PBEsol run on Cd1 S2 Zn1 (space group I4̄2d) finished: theoretical band gap = 1.43 eV
HSE06 run on La5 Li1 S8 (space group I4̄) finished: theoretical smallest direct gap = 2.807 eV